Calculated properties

wurtzite GaN, Rh_i center, charge +2, spin 1/2, about Cs symmetry, nucleus: N with 4 Ga at 1.95 to 2.02 Å and 1 Rh at 2.41 Å, 2.41 Å from the atom with the most spin by HSE06 hybrid DFT => l = 1 component of the spin population in the atom's PAW sphere 0.093 electrons
baddeleyite (ZrO2), Ge_Zr-F_O associate, charge 0, spin 1/2, on the O site with 3 Zr at a mean 2.09 Å, about C1 symmetry, nucleus: O with 1 Ge at 1.92 Å and 2 Zr at 2.09 to 2.11 Å, 1.92 Å from the atom with the most spin by HSE06 hybrid DFT (remark: this charge is never the stable one) => l = 1 component of the spin population in the atom's PAW sphere 0.064 electrons
corundum (Al2O3), Cu_i-C_O associate, charge +1, spin 1, about C1 symmetry, nucleus: O with 4 Al at 1.85 to 2.15 Å and 1 Cu at 1.98 Å, 2.88 Å from the atom with the most spin by HSE06 hybrid DFT => l = 1 component of the spin population in the atom's PAW sphere 0.059 electrons
HfZrO4 (space group Pc, monoclinic), Ta_Hf-La_Hf associate, polar orthorhombic phase, Hf and Zr in alternate (001) planes, charge +1, spin 1/2, about C1 symmetry, nucleus: O with 2 Hf at 2.03 to 2.15 Å and 1 Zr at 2.16 Å, 4.55 Å from the atom with the most spin by HSE06 hybrid DFT (remark: a lower, rearranged state exists) => l = 1 component of the spin population in the atom's PAW sphere 0.020 electrons
m-HfO2, Cu_i-Mg_Hf associate, charge 0, spin 1/2, about C1 symmetry, nucleus: O with 1 Cu at 1.91 Å, 2 Hf at 2.07 to 2.16 Å and 1 Mg at 2.14 Å, 1.91 Å from the atom with the most spin by HSE06 hybrid DFT => l = 1 component of the spin population in the atom's PAW sphere 0.070 electrons